Simulation summary

Task: estimate the r²SCAN result for the (310) tetragonal MgSc2Si2 surface [P4/mbm, #127].
Answer: vacuum work function 3.84 eV

Task: estimate the r²SCAN result for the (12-35) surface of NbW4 [R-3m].
Answer: vacuum work function 4.13 eV

Task: estimate the r²SCAN result for the (103) tetragonal CdHf2 surface [I4/mmm, #139].
Answer: vacuum work function 4.34 eV

Q: What does r²SCAN give for the (101) orthorhombic TaHf3N2 surface [Cmcm, #63]?
A: The vacuum work function is 4.04 eV.

Q: What does r²SCAN give for the (201) monoclinic Hf2Sc3N4 surface [C2/m, #12]?
A: The vacuum work function is 3.07 eV.

Q: What does GGA-PBEsol give for the (211) cubic ZnV3 surface [Pm-3n, #223]?
A: The vacuum work function is 4.17 eV.

Task: estimate the r²SCAN result for the (101) surface of HfRhSi [Pnma].
Answer: vacuum work function 3.78 eV

Q: What does r²SCAN give for the (001) surface of ScVP [Pnma]?
A: The vacuum work function is 3.47 eV.

Q: What does r²SCAN give for the (001) tetragonal Ni5B3 surface [I4/mcm, #140] (NM calculation)?
A: The vacuum work function is 5.27 eV.

Q: What does r²SCAN give for the (121) surface of TaMo3 [Immm]?
A: The vacuum work function is 3.90 eV.

Task: estimate the r²SCAN result for the (111) orthorhombic RhV surface [Cmmm, #65].
Answer: vacuum work function 4.18 eV

Q: What does r²SCAN give for the (100) surface of CdIn2Pb3 [Cmmm]?
A: The vacuum work function is 4.07 eV.

Q: What does r²SCAN give for the (001) monoclinic Hf3Sc2N4 surface [C2/m, #12]?
A: The vacuum work function is 3.66 eV.

Q: What does r²SCAN give for the (110) surface of AuTl8 [I4/mmm]?
A: The vacuum work function is 3.65 eV.

Q: What does r²SCAN give for the (100) orthorhombic ZrCuLiTe3 surface [Pnma, #62]?
A: The vacuum work function is 3.82 eV.

Task: estimate the r²SCAN result for the (130) orthorhombic Cd2CuCa surface [Cmcm, #63].
Answer: vacuum work function 3.60 eV